At the DFT-PBE level, a 2D sheet of Ga1 In1 S2 (remark: doubtful: it includes the strain energy of another functional's geometry) shows a ΔE<sub>mix</sub> vs. isostructural 2D GaS and 2D InS of 13.89 meV atom⁻¹.